DFT results

1. AlLuB2O6 in R-3, No. 148, under biaxial strain of +0.8% in the (0001) plane: MACE-MPA-0 (machine-learned potential) strain energy 1.668 meV per atom, half-trace of the in-plane stress tensor (compression negative) 3.472 GPa
2. W3Ta2 in R-3m, No. 166, -4.5% uniaxial deformation along [0001], cell otherwise fixed: EAM (force field) strain energy 51.48 meV per atom, uniaxial stress (tension positive) -23.79 GPa
3. L12 trinickel silicide, [110]–[001] shear strain: +2.4%: PET-OMAD-S (machine-learned potential) strain energy 2.488 meV per atom, stress in shear 3.164 GPa
4. CuUP2 in I4/mmm, No. 139, under biaxial strain of +1.5% in the (001) plane: PET-OMat-S (machine-learned potential) strain energy 4.550 meV per atom, half-trace of the in-plane stress tensor (compression negative) 2.705 GPa
5. TlCu3Se2 in C2/m, -1.5% biaxial strain in the (001) plane: r2SCAN strain energy 2.013 meV per atom, half-trace of the in-plane stress tensor (compression negative) -1.125 GPa
6. baddeleyite-type TaNO, [001]–[010] shear strain: +2.25%: r2SCAN strain energy 1.932 meV per atom, stress in shear 2.575 GPa
7. Ag5PO4F2 in Amm2, No. 38, +3% axial strain in the [100] direction: SOGGA strain energy 2.077 meV per atom, uniaxial stress (tension positive) 1.553 GPa
8. Zn2Ag3CuSr4 in Cm, No. 8, under biaxial strain of -1% in the (001) plane: HSE06 strain energy 1.229 meV per atom, half-trace of the in-plane stress tensor (compression negative) -0.733 GPa
9. ScPd2Ga4 in R-3m, +2% uniaxial strain along [11-20], other dimensions held: PET-OMAD-S (machine-learned potential) strain energy 3.195 meV per atom, uniaxial stress (tension positive) 3.080 GPa
10. Ba2NiPtRu2Ge4 in P-4m2, +2.25% biaxial strain in the (001) plane: PET-MAD-S 1.6 (machine-learned potential) strain energy 7.351 meV per atom, half-trace of the in-plane stress tensor (compression negative) 2.347 GPa
11. Rb2MoWCl12 in R-3m, +4.5% biaxial strain in the (0001) plane, other dimensions held: PET-OMat-S (machine-learned potential) strain energy 3.883 meV per atom, half-trace of the in-plane stress tensor (compression negative) 0.363 GPa
12. Sc5SiSeS3 in Cm, No. 8, under biaxial strain of -2.4% in the (010) plane: r2SCAN (remark: doubtful) strain energy 17.08 meV per atom
13. Pt2CoTi3Si3 in P3m1, No. 156, under biaxial strain of +2% in the (0001) plane: PET-OMAD-S (machine-learned potential) strain energy 6.458 meV per atom, half-trace of the in-plane stress tensor (compression negative) 3.152 GPa
14. CdHg2ZnTe4 in I-4, -0.8% biaxial strain in the (001) plane: r2SCAN strain energy 0.659 meV per atom, half-trace of the in-plane stress tensor (compression negative) -0.359 GPa
15. B2 AlIr in Pm-3m, No. 221, under biaxial strain of +0.75% in the (111) plane: PET-OMat-S (machine-learned potential) strain energy 2.068 meV per atom, half-trace of the in-plane stress tensor (compression negative) 3.189 GPa
16. TiZrSnBaO6 in P4mm, No. 99, under biaxial strain of -1.5% in the (001) plane: MACE-MPA-0 (machine-learned potential) strain energy 3.047 meV per atom, half-trace of the in-plane stress tensor (compression negative) -2.189 GPa
17. NiCo4Ge2 in R-3m, -1.5% biaxial strain in the (0001) plane: SevenNet-l3i5 (machine-learned potential) strain energy 6.107 meV per atom, half-trace of the in-plane stress tensor (compression negative) -5.367 GPa
18. TaNb5C6 in R32, -1% biaxial strain in the (0001) plane: PET-MAD-S 1.6 (machine-learned potential) strain energy 5.445 meV per atom, half-trace of the in-plane stress tensor (compression negative) -6.903 GPa
19. scheelite-type yttrium orthovanadate, under biaxial strain of -1.2% in the (100) plane: r2SCAN strain energy 2.654 meV per atom, half-trace of the in-plane stress tensor (compression negative) -2.743 GPa
20. In3PdIrHf3 in P-6, No. 174, under biaxial strain of -2% in the (11-20) plane: r2SCAN (remark: doubtful) strain energy 10.30 meV per atom
21. Sn7Se5Te2 in R-3m, No. 166, [0001]–[1-100] shear strain: +3.38%: r2SCAN strain energy 4.698 meV per atom, stress in shear 1.536 GPa
22. Ga8Se5S3 in P3m1, No. 156, (0001) in-plane biaxial strain of +2%, no out-of-plane cell relaxation: PET-MAD-S 1.6+D3(BJ) (machine-learned potential) strain energy 7.506 meV per atom, half-trace of the in-plane stress tensor (compression negative) 2.463 GPa
23. Cr2Ta3 in I4/mmm, No. 139, under biaxial strain of +2.4% in the (001) plane: PET-OMat-S (machine-learned potential) strain energy 18.33 meV per atom, half-trace of the in-plane stress tensor (compression negative) 7.591 GPa
24. α-silver gallium oxide, +1.6% uniaxial deformation along [0001], cell otherwise fixed: LDA strain energy 4.075 meV per atom, uniaxial stress (tension positive) 7.349 GPa